Calculated properties

MgRh5 (Cmmm)
functional: DFT (r2SCAN)
plasma frequency ω$_p$: 4.64 eV
Fermi-surface rms average of v$_F$: 3.02 ×10⁵ m/s
ρλ: 7.68 ×10⁻¹⁶ Ω m²
lowest plasma frequency ω$_p$: 3.47 eV
Drude plasma energy (maximum over directions): 5.31 eV
best-axis ρλ: 5.83 ×10⁻¹⁶ Ω m²

Y$_3$MgN (#65)
functional: DFT (r2SCAN)
plasma frequency ω$_p$: 1.62 eV
Fermi-surface rms average of v$_F$: 1.94 ×10⁵ m/s
ρλ: 41.7 ×10⁻¹⁶ Ω m²
lowest plasma frequency ω$_p$: 1.13 eV
Drude plasma energy (maximum over directions): 1.96 eV
best-axis ρλ: 28.8 ×10⁻¹⁶ Ω m²